Calculated properties

At the harmonic transition-state theory on optB88-vdW//rev-vdW-DF2 level, N2H4* → NH2NH* + H* on Mo(321) precovered with 7.2 Cl/nm² (slab cell with a surface area of 1.11 nm²) (remark: the same calculation in rev-vdW-DF2 missed its lab check on clean surfaces' barriers; any barrier to entering the layer is left out) shows a common logarithm of the reaction probability per surface collision from the gas phase at 300 °C, layer blocking not included of 0.0.